Computed values

formula & symmetry & method & volume per atom [Å^3/atom] \\
\hline
BaCd2ZnSe4 & I-42m & r2SCAN+rVV10 & 27 \\